First-principles data

When Li2CuPS4 (I-4) is calculated with r²SCAN, the mass per unit volume is 2.64 g/cm3, the energy above the lowest-energy combination of other phases is 4 meV/atom and the atomization energy per atom is 3.62 eV per atom.
When Co<sub>5</sub>Ge<sub>2</sub>Sb (I4/mcm) is calculated with r²SCAN, the mass per unit volume is 8.98 g/cm3, the energy above the lowest-energy combination of other phases is 222 meV/atom, the atomization energy per atom is 4.10 eV per atom and the density of states at the Fermi energy is 0.19 per eV per atom.
When BiSn<sub>5</sub>Se<sub>6</sub> (P2<sub>1</sub>/m) is calculated with optB86b-vdW, the mass per unit volume is 6.55 g/cm3, the energy above the lowest-energy combination of other phases is 34 meV/atom and the density of states at the Fermi energy is 0.25 per eV per atom.
When La<sub>2</sub>WO<sub>6</sub> (Ccce) is calculated with r²SCAN, the mass per unit volume is 6.84 g/cm3, the energy above the lowest-energy combination of other phases is 17 meV/atom and the atomization energy per atom is 6.91 eV per atom.